Computed values

compound  space group  system  method  remark  result
CsRbPtC2  P3m1, #156  (11-20) facet, t_film = 11.0 Å  LDA  -  E_vac − E_VBM 2.32 eV
PdAg  P-6m2, #187  (11-20) facet, t_film = 8.4 Å  GGA-PBEsol  -  vacuum work function 4.66 eV
Mg3S2Te  Cm  -  r²SCAN  -  conduction-band effective mass 0.26 m₀
eulytine (Bi4Si3O12)  -  Nb_Bi, 1 of 8 replaced  r²SCAN  doubtful  maximum atom-resolved spin moment 1.083 μ_B
Zr3Co8In  P3m1, #156  -  SevenNet-0 (machine-learned potential)  -  isotropic shear modulus μ (Hill approximation) 41.03 GPa; aggregate Young's modulus Y (VRH) 113.5 GPa; single-crystal elastic constant C11 219.6 GPa; single-crystal elastic constant C12 131.3 GPa; single-crystal elastic constant C13 131.2 GPa; single-crystal elastic constant C33 232.9 GPa
Sc4IrPt2Zn  R-3m  neutral Pt-on-Ir antisite, 32-atom cell  r2SCAN+SOC  -  average DOS within approximately ±0.4 eV of the Fermi level 0.523 states/eV per atom
NaCl-type SnTe  -  Bi_Te, 1 of 16 replaced  rVV10  doubtful: it includes the strain energy of another functional's geometry  substitution energy 1.16 eV
NiCuAl3  P3m1  Fe substituting for Ni, 16.7% Fe  r²SCAN  -  average DOS within approximately ±0.4 eV of the Fermi level 0.215 states/eV per atom
Al5As4Bi  I-4, #82  -  HSE  -  volume 24.4 Å3/atom
Fe3As  Pm-3m, #221  -  LDA  doubtful  E_form -0.04 eV/atom
Ag2HgGeSSe3  Cm, #8  (010) facet, t_film = 12.4 Å  r²SCAN  -  specific surface energy 0.32 J m-2
MgYAu2Zn2  P-3m1, #164  (11-20) facet, t_film = 4.4 Å  LDA  -  vacuum work function 3.79 eV